Simulation summary

Task: estimate the transition-state theory on RPBE//r2SCAN+rVV10 result for the etch step (*N)2(*NH)SiCl + HF(g) + H2O(g) → (*N)2(*NH)SiF + HCl(g) + H2O(g) (HF replacing Cl, with H2O as the proton's relay) on β-Si₃N₄(0001) with a mixed termination of 6.0 NH₂ nm⁻² and 6.0 NH nm⁻² (1.50 nm² cell) (remark: r2SCAN+rVV10 missed its lab check on barriers; a higher saddle may lie on the way).
Answer: base-10 logarithm of the first-order rate constant in s⁻¹ for reaction of the adsorbed reactant at 25 °C -11.4, base-10 logarithm of the first-order rate constant in s⁻¹ for reaction of the adsorbed reactant at 250 °C -0.5 and base-10 logarithm of the first-order rate constant in s⁻¹ for reaction of the adsorbed reactant at 600 °C 5.3

Q: What does transition-state theory on HSE06-D3(BJ)//r2SCAN+rVV10 with a ωB97M-V cluster correction give for the reaction O-H* + O-B(OiPr)2* → (O)2B(OiPr)* + iPrOH (later ligand exchange; following O-H* + B(OiPr)3 → O-B(OiPr)2* + iPrOH; the grafted B is bonded to one O of the surface) on amorphous SiO₂ surface with 4.1 OH groups per square nanometer (1.45 nm² cell) (remark: r2SCAN+rVV10 missed its lab check on barriers; one patch of a glass that a learned potential made)?
A: The decadic logarithm of the unimolecular rate constant in s⁻¹ for barrier crossing at 100 °C is -0.2, the decadic logarithm of the unimolecular rate constant in s⁻¹ for barrier crossing at 200 °C is 2.4, the decadic logarithm of the unimolecular rate constant in s⁻¹ for barrier crossing at 300 °C is 4.1 and the decadic logarithm of the unimolecular rate constant in s⁻¹ for barrier crossing at 400 °C is 5.3.

Task: estimate the transition-state theory on ωB97M-V//r2SCAN+rVV10 result for the reaction Ge-H* + Zr(NMe2)4 → Ge-NMe2* + ZrH(NMe2)3 (ligand's swap with surface hydrogen) on Ge(100)-2×1 with both atoms of every dimer capped by a single H (1.28 nm² cell) (remark: not checked against measurements; the products lie above the transition state).
Answer: log₁₀ of the first-order rate constant for reaction from the adsorbed state, in s⁻¹, at 100 °C 0.2, log₁₀ of the first-order rate constant for reaction from the adsorbed state, in s⁻¹, at 200 °C 2.6, log₁₀ of the first-order rate constant for reaction from the adsorbed state, in s⁻¹, at 300 °C 4.1 and log₁₀ of the first-order rate constant for reaction from the adsorbed state, in s⁻¹, at 400 °C 5.2

Task: estimate the transition-state theory on HSE06-D3(BJ)//r2SCAN+rVV10 result for the reaction PH2* → PH* + H* (decomposition of an adsorbed fragment; the group's H moves to a surface Si atom that is three or more bonds from its site, and its P atom bonds to a surface Si atom that is bonded to its site) at two neighbouring rebonded atoms at a step's foot (Si-PH2 and Si-H) on (001)-oriented silicon with an otherwise bare 2×1 surface and rebonded SB step edges (4.73 nm² cell) (remark: r2SCAN+rVV10 missed its lab check on barriers; a bare dimer is flat rather than buckled in some state; a spin crossing wasn't calculated; the steps were kept buckled, though a level form with spins is lower in some methods).
Answer: common logarithm of the reaction rate constant over the barrier (s⁻¹) at T = 400 °C 3.4, common logarithm of the reaction rate constant over the barrier (s⁻¹) at T = 600 °C 5.6, common logarithm of the reaction rate constant over the barrier (s⁻¹) at T = 800 °C 6.9 and common logarithm of the reaction rate constant over the barrier (s⁻¹) at T = 1000 °C 7.9